LaAg2Al2 (I4/mmm)
functional: HSE06
remark: doubtful: it includes the strain energy of another functional's geometry
formation energy: -0.40 eV/atom

Nb2Fe (I4/mcm)
functional: PBEsol
formation energy: -0.10 eV/atom

cubic Ag1 Mg2 Y1 (F-43m, no. 216)
functional: r2SCAN
formation energy: -0.19 eV/atom

monoclinic Ba1 S2 Sr2 Te1 (Cc, no. 9)
functional: r2SCAN
formation energy: -2.28 eV/atom

Ir2PtNi (I-4m2)
functional: PET-OMat-S (machine-learned potential)
formation energy: 0.00 eV/atom

HfFeAg4 (F-43m)
functional: r2SCAN
formation energy: 0.38 eV/atom

orthorhombic Ir1 Ni3 (Imm2, no. 44)
functional: r2SCAN
formation energy: 0.04 eV/atom

cubic CaNbO3
functional: LDA
remark: doubtful: it includes the strain energy of another functional's geometry
formation energy: -3.13 eV/atom

hexagonal La2O3 (P-3m1)
functional: PBEsol
formation energy: -3.47 eV/atom
measured: formation enthalpy -1790 kJ/mol (A-type hexagonal, 298 K)

orthorhombic Hf1 Ir2 Ti2 Zr1 (Pmma, no. 51), superlattice period 2 + 2
functional: GAM
formation energy: -0.64 eV/atom

tetragonal ZrGeO4 (zirconium germanate) (I4_1/amd, no. 141)
functional: MS2
remark: doubtful: it includes the strain energy of another functional's geometry
formation energy: -2.68 eV/atom

trigonal Cu2 Li1 P2 Y1 (P-3m1, no. 164)
functional: PBEsol
formation energy: -0.86 eV/atom

cubic Ni1 Pt1 Ti6 (F4_132, no. 210), superlattice period 2 + 2
functional: PET-OMat-S (machine-learned potential)
formation energy: -0.42 eV/atom

monoclinic As2 Mo1 Nb1 (C2, no. 5), superlattice period 3 + 3
functional: mBEEF
remark: doubtful: it includes the strain energy of another functional's geometry
formation energy: -0.48 eV/atom

monoclinic NbAs2 (niobium diarsenide) (C2/m, no. 12)
functional: rev-vdW-DF2
remark: doubtful: it includes the strain energy of another functional's geometry
formation energy: -0.53 eV/atom

tetragonal Al1 In1 Pt1 (P4/mmm, no. 123), superlattice period 2 + 2
functional: r2SCAN
formation energy: -0.77 eV/atom